NiMo4Cr (P3m1) (on the lattice of WMo4Ni) was studied in BEEF-vdW, where its mean density of states in a window of roughly ±0.2 eV centred on EF equals 1.178 states/eV per atom, its spin polarisation in the vicinity of the Fermi level equals -6.64 % and its maximum local spin moment equals 0.945 μB.

Within WC, Sn3AuSr (I4mm) is found to have a mean density of states in a window of roughly ±0.2 eV centred on EF of 0.321 states/eV per atom.